According to PBEsol, Al₂GaInSb₂As₂ (Cm, monoclinic) has a density of states within about 0.4 eV of the Fermi level of 0.436 states/eV per atom and a highest zone-centre vibration of the computed cell of 262.5 cm⁻¹. According to r2SCAN+rVV10, TiV2SnS8 (P2/m) has a density of states within about 0.4 eV of the Fermi level of 0.381 states/eV per atom, a spin polarisation near the Fermi level of 78.46 % and a largest spin moment on one atom of 1.251 μB. At the HISS level, Au₃CuAg₄As₄ (I4̄2m, tetragonal) shows a density of states within about 0.4 eV of the Fermi level of 0.277 states/eV per atom. According to LDA, Ga₂GeSb₂Te₇ (P3̄m1, trigonal) (on the lattice of Sc2GeSb2Te7) (remark: doubtful) has a density of states within about 0.4 eV of the Fermi level of 0.351 states/eV per atom. According to r2SCAN+SOC, AlCuPt₂ (P4/mmm, tetragonal) has a density of states within about 0.4 eV of the Fermi level of 0.210 states/eV per atom. At the PBEsol level, VW₄HfN₆ (P3m1, trigonal) (on the lattice of HfTi4VN6) shows a density of states within about 0.4 eV of the Fermi level of 0.520 states/eV per atom. According to r2SCAN-L, ReW₂S₅Te (Cm, monoclinic) has a density of states within about 0.4 eV of the Fermi level of 0.332 states/eV per atom. According to PBEsol, AlTi₅ (Cmmm, orthorhombic) has a density of states within about 0.4 eV of the Fermi level of 1.259 states/eV per atom. According to PBEsol, ordered LaZn₁.₅Cd₀.₅ (P6̄m2, hexagonal) has a density of states within about 0.4 eV of the Fermi level of 0.798 states/eV per atom, a shear modulus (Hill average) of 25.78 GPa, a Young's modulus (Hill average) of 66.82 GPa, a highest zone-centre vibration of the computed cell of 168.7 cm⁻¹, a Poisson's ratio (Hill average) of 0.296 and a longitudinal speed of sound in a polycrystal of 3.514 km/s. According to WC, BaCaAg4Sn4 (Cmmm) has a density of states within about 0.4 eV of the Fermi level of 0.372 states/eV per atom. At the r2SCAN+SOC level, Mo₄Ta (I4/mmm, tetragonal) shows a density of states within about 0.4 eV of the Fermi level of 0.457 states/eV per atom. At the LDA level, ScY₇O₄ (C2, monoclinic) shows a density of states within about 0.4 eV of the Fermi level of 0.708 states/eV per atom.